Crystal; Space group; Functional; Remark; Result
CaAg₃Sn₃; R-3, #148; r²SCAN; -; "unscreened plasma energy of free electrons 2.56 eV; least unscreened plasma energy over polarisations 2.32 eV; lowest plasmon 11.46 eV; plasmonic quality −ε1/ε2 at 633 nm 0.32; sunlight absorbed by an opaque piece 35 %; daylight through a 10 nm film 18 %"
RbTl₂U₃Se₈; Cm, #8; r2SCAN+rVV10; -; net spin moment (with spin-orbit coupling) 4.72 μB per formula unit
Mn2AuC; R-3m; r²SCAN; -; formation energy -0.10 eV per atom
YCo2SnC; Cmcm; r²SCAN; -; calculated band gap with spin-orbit coupling 0.00 eV
Sc₁₁Ni₄Cu₉; Cmmm, #65; r²SCAN; -; formation energy -0.29 eV per atom
Sr₃Pd₂Ag₉; Immm, #71; r²SCAN; -; "field gradient Vzz (Pd) -3.60 ×10²¹ V/m²; field gradient's asymmetry (Pd) 0.58; quadrupole coupling size (Pd) 57.4 MHz; highest NQR line (Pd) 16.3 MHz"
Y₆ZnS₅; C2/m, #12; r²SCAN; -; "interband ε2 (0.5 eV) 27; interband ε2 (0.75 eV) 25; interband ε2 (1 eV) 25; interband ε2 (1.25 eV) 23; interband ε2 (1.5 eV) 17; interband ε2 (2 eV) 9.4"
SrAu₂ZnGa₂; P-3m1, #164; r²SCAN; metallic, and in good metals electrons carry most of the heat; "bulk over shear modulus 2.96; longitudinal sound speed 3.45 km/s; transverse sound speed 1.66 km/s; mean sound speed 1.87 km/s; Debye temperature 203 K; minimum lattice thermal conductivity 0.50 W/(m K)"
La₂YGaO; P4/mmm, #123; r²SCAN; -; states at the Fermi level 0.63 per eV per atom
NaLi₂AcBi₂; P-3m1, #164; r2SCAN+rVV10; -; "electron density of states mass 1.3 m_e; effective density of conduction states at 300 K 3.9e+19 per cm³; distance to the next conduction band 1.21 eV; hole mass 0.30 m_e; hole density of states mass 0.52 m_e; effective density of valence states at 300 K 9.5e+18 per cm³"
La₂Cu₂In₃; C2/m, #12; r²SCAN; -; "width of hyperbolic range 0.00 eV; mean interband ε2 from 800 to 2500 nm 46"
K₂SrVB₅O₁₂; P2₁, #4; r²SCAN; -; distance to the next valence band 0.00 eV